Calculated properties

## BaGe2 [P-3m1]
rev-vdW-DF2 results
remark: without LO-TO splitting
highest phonon wavenumber at q = 0 (without LO–TO splitting): 202 cm⁻¹